Calculated properties

Compound & Space group & System & Theory & net magnetic moment of the simulation cell (spin only) [μ_B] & Largest on-site spin moment [μ_B] \\
\hline
RbGeFBr$_{2}$ & P2$_{1}$/m & V$_\text{F}^{0}$ defect, 40-atom cell & r2SCAN+D3(BJ) & 1 & 0.377 \\